formula	space group	method	calculated band gap [eV]
Mg3Cd4Hg2Zn3S12	P31m, No. 157	LDA	1.33